| formula | symmetry | case | functional | calculated band gap Eg [eV] | experiment |
|---|---|---|---|---|---|
| CdRb2O2(001) surface | Pbcn | 12.6 Å film | SG4 | 1.30 | - |
| Mo2NbTa(110) surface | P4/mmm | 9.0 Å film | PBEsol | 0.00 | - |
| AuCsTe2Se(001) surface | C2/c | 11.4 Å film | PBEsol | 0.96 | - |
| ferroelectric LiTaO3 | R3c | - | AM05 | 3.76 | band gap 4.7 eV |
| Pt2SnTaSe8 | Pm | 2D slab, 2 layers | r2SCAN+D3(BJ) | 0.00 | - |
| Ti6C2O | P42/mnm | - | rMS-RPBEl | 0.00 | - |
| Cu11Al | P-62m | - | HSE06 | 0.00 | - |
| Ir2RuW3(101) surface | P4/mmm | 10.7 Å film | LDA | 0.00 | - |
| AlAuTi(110) surface | I4mm | 4.1 Å film | HSE06 | 0.00 | - |
| BaNa4As2 | R-3m | - | r²SCAN | 1.14 | - |
| NiRu4Si5(100) surface | C2/m | 17.6 Å film | HSE06 | 0.00 | - |
| Y3Cu2Al | P4/mmm | (110) surface, 7.3 Å film | HSE06 | 0.00 | - |